Computed values

r²SCAN+U run on CoV₅(PO₄)₆ (No. 1) finished: electrons per atom (filled shells, O 2p) = 5.0, band centre from the valence band top (filled shells, O 2p) = -4.80 eV
r²SCAN run on yttrium magnesium copper silicide (Y₃Mg₃CuSi₂) (No. 189) finished: formation energy = -0.6 eV per atom
r²SCAN run on BaAuZn (P-6m2) finished: states at Fermi level with spin-orbit coupling = 0.62 per eV per atom
r²SCAN run on Hf6TiSb2 (P-62m) finished: interband ε2 (3 eV) = 14, interband ε2 (5 eV) = 10